Compound & Symmetry & Case & Theory & Result \\
\hline
Ca2NiN2 & I4/mmm & +2.4% shear strain between [001] and [110] & mBJ & net spin moment 0.00 μB/atom \\
CaCdPH & P63mc & +1% biaxial strain in the (0001) plane & DD-RSH-CAM & computed E_g 2.03 eV \\